Simulation summary

With hybrid DFT (HSE06), we obtain for rutile SnO2 (P42/mnm) (temperature: 300) a lattice thermal conductivity along c at 300 K by the Boltzmann equation in HSE06 of 61.11 W/(m K) and a rise in the lattice thermal conductivity in HSE06 at 300 K with one isotope of each element of 5.6 %. As measured, it has a thermal conductivity of 51.4 W/(m K) (tetragonal, single crystal, along c, 298 K, laser flash).

With DFT-PBEsol, we obtain for Hg2 Pt1 (P4/mmm, no. 123) a net moment of 0.0 μB per atom.

With DFT (r2SCAN), we obtain for P2 S1 Sc3 (Immm, no. 71) a volume of 18 Å³ per atom.

Calculations on Bi3 Li1 S5 (C2/m, no. 12) with r2SCAN+rVV10 yield a shear modulus of 23 GPa and a Young's modulus of 60 GPa.

With strained cells' levels (r2SCAN, without spin-orbit coupling), we obtain for Cd2 Mg1 Sb4 Zn1 (P2₁, no. 4) (temperature: 600, bands: hse06, carriers: electrons, doping: 19) an electrons' deformation potential of 1.9 eV.

Calculations on Hg1 Mg5 Si1 (P4/mmm, no. 123) with r2SCAN, from the optical spectrum yield a plasma energy of the free electrons of 4.64 eV.

Calculations on Ga1 Mg1 N1 O1 (Pca2₁, no. 29) with HISS yield a computed band gap by HISS of 4.25 eV and a computed excess of the least direct gap over the band gap by HISS of 0.02 eV.

With DFT (r2SCAN), we obtain for C2 Hf4 In1 Sn1 (P-6m2, no. 187) a phonon-limited resistivity at 300 K along the best direction of 14.91 μΩ cm, a ratio of the highest to the lowest resistivity by direction of 2.72, a phonon-limited resistivity at 77 K by Ziman's formula in r2SCAN of 2.99 μΩ cm, a rise of the phonon-limited resistivity with temperature at 300 K in r2SCAN of 0.383 % per K, a Drude lifetime of the electrons at 300 K in r2SCAN of 14.6 fs and a plasma energy in r2SCAN of 4.21 eV.

Calculations on Li6Zn2In4Ga8Se12S5 (P-3m1) with r2SCAN with independent particles and HSE06's gap, where absorption reaches 1 per μm (remark: 0.54 eV above the gap) yield a photon energy at which absorption reaches 1 per μm of 1.86 eV.

Calculations on Al38 Cd1 Hf1 Sb40 (P-42m, no. 111) with r2SCAN+rVV10 (remark: the magnetic order is undecided) yield a net moment of 0.0 μB per atom.

With DFT (r2SCAN), we obtain for Be7 Mg1 O8(11-20) (P3m1, no. 156) a surface energy of 0.9 J/m².

Calculations on V1 Zr1 (Pm-3m, no. 221) with DFT (r2SCAN) yield a volume of 20 Å³ per atom.

With DFT (r2SCAN), we obtain for V7Fe17Ga4Al4 (I4/mmm) a computed band gap of 0.0 eV.

With phonons at Γ and the response to a field (r2SCAN+rVV10), we obtain for As1 Cd2 I3 Zn1 (Pm, no. 6) a static permittivity, as AMSET was given it of 9.0 and a polar phonon's effective energy of 13 meV.

Calculations on Cu1 O5 Ti2 (C2/c, no. 15) with Boltzmann equation in r2SCAN+U yield a share of the lattice thermal conductivity that is tunnelling between modes at 300 K by the Boltzmann equation in r2SCAN+U of 15.25 % and a mean width of the phonons, as a share of their frequency, in r2SCAN+U at 300 K of 3.0 %.

With r2SCAN+U, we obtain for Bi1 Ni2 O6 Sc1 (R3, no. 146) a largest atomic moment of 1.68 μB, a magnetisation of 0.00 T and a lead of parallel spins over the best other order of -27 meV per magnetic atom.

Calculations on As1 Ga1 Pd5(100) (P4/mmm, no. 123) with DFT (r2SCAN) yield a work function of 4.6 eV.

With r2SCAN+rVV10, we obtain for S7 Tm5 (C2/m, no. 12) a density of 6.90 g/cm³, an energy above competing phases of -7 meV/atom and a states at Fermi level of 0.11 per eV per atom.

With DFT (r2SCAN), we obtain for In1 Nb2 O6 (P4₂/mnm, no. 136) a density of 6.03 g/cm³, an energy above competing phases of 74 meV/atom, a cohesive energy of 6.13 eV/atom and a states at Fermi level of 0.05 per eV per atom.

With DFT (r2SCAN), we obtain for X2-Y2SiO5 (C2/c) a bulk modulus of 99 GPa. Experimentally, it has a bulk modulus of 108 GPa (X2, ceramic).

Calculations on N1 O5 Ta1 Ti1 V2 (P1, no. 1) with r2SCAN+U with independent particles and r2SCAN+U's gap yield a spread of the onset of absorption between polarisations of 0.08 eV, an electronic permittivity by independent particles of 8.90, an absorption coefficient at 589 nm of 16.69 per μm and a limiting solar efficiency of a film 30 nm thick of 17.3 %.

Calculations on Ga1 Li2 Zn1 (P-43m, no. 215) with DFT (r2SCAN) yield a width of the clear window above the lowest plasmon of 0.00 eV, a width of the hyperbolic range of photon energy of 0.00 eV, a chroma C* of 22, a lightness L* of 62, a redness a* of 2 and a yellowness b* of -22.

With DFT (r2SCAN), we obtain for Nb1 S4 Te1 (P2₁/c, no. 14) a width of the hyperbolic range of photon energy of 1.82 eV, a chroma C* of 35, a lightness L* of 62, a redness a* of 19, a yellowness b* of 29 and a least plasma energy over polarisations of 0.27 eV.

With a model fitted to full electron-phonon transport (PBEsol, on bands fitted to HSE06's), we obtain for B1 Se1 (P-3m1, no. 164) (carriers: electrons) (remark: not converged) a best power factor with electrons, as a mean over directions, by a model fitted to full matrix elements of 70 μW/(cm K²).

With r2SCAN+rVV10, we obtain for Sc1 Te6 Y1 (Amm2, no. 38) a net moment of 0.0 μB per atom.

With strained cells' levels (r2SCAN, without spin-orbit coupling), we obtain for Ca1 Ce1 La2 N4 (C2/m, no. 12) (temperature: 600, bands: hse06, carriers: electrons, doping: 19) an electrons' deformation potential of 4.3 eV.

Calculations on O6 Pd3 Te1 (R-3, no. 148) with DFT (r2SCAN) yield a volume of 12 Å³ per atom.

With r2SCAN+rVV10, we obtain for Cl1 P1 S2 Sn4 (C2, no. 5) a shear modulus of 14 GPa and a Young's modulus of 36 GPa.

With G0W0 from r2SCAN, we obtain for Ni2 S6 Zr3 (P31m, no. 157) (start: r²SCAN, carriers: electrons) an assured density-of-states mass of the electrons by G0W0 of 2.08 mₑ, a complexity factor of the electrons by G0W0 of 3.3 and an assured complexity factor of the electrons by G0W0 of 3.3.

Calculations on B3 O12 Pa1 Ta2 (C2/c, no. 15) with DFT (r2SCAN) yield a shear modulus of 96 GPa and a Young's modulus of 241 GPa.

Calculations on AgZn2InTe4 (I-42m) with hybrid DFT (HSE06) yield a computed band gap of 1.5 eV.

With r2SCAN+U, we obtain for Ag1 Fe1 Ge2 O6 (C2/c, no. 15) a volume of 12 Å³ per atom.